KInO2 (space group R-3m), carriers: electrons, per-atom: 0.05 by r²SCAN => r2SCAN superconducting Tc for n-type doping of 0.05 electrons/atom 0.0 K, r2SCAN superconducting transition temperature from anisotropic theory with 0.05 added electrons per atom 0.0 K, EPC constant λ at an n-type doping level of 0.05 electrons/atom (r2SCAN) 0.22, α²F-weighted log-average phonon energy from r2SCAN with 0.05 excess electrons per atom 39.6 meV